Simulation summary

clean Ru(0001), RuO4 adsorbed on a full inhibitor layer of pyridine (bound by pyridine → pyridine*; 2.5 per nm²), surface cell area 1.57 nm² | r²SCAN+rVV10 | nearest-neighbor distance from the molecule's O to surface Ru: 2.00 angstrom | vertical distance of the precursor's Ru above the undisturbed layer's highest heavy atom: 1.1 angstrom | net charge of the adsorbed molecule by Bader charge analysis: -1.33 e